First-principles data

Calculations on the (114) surface of HfTi3As2 (I4mm) with r²SCAN yield a γ_surf of 1.9 J m⁻². With r²SCAN, we obtain for Ba6Au3In (P21/m) a mean atomic volume of 43 Å³/atom. Calculations on the (001) surface plane of MnBe3 (P4/mmm) with r²SCAN yield a γ_surf of 2.4 J m⁻². Calculations on Sr3CaTi4O12 (C2) with HSE yield a theoretical band-gap energy of 3.6 eV.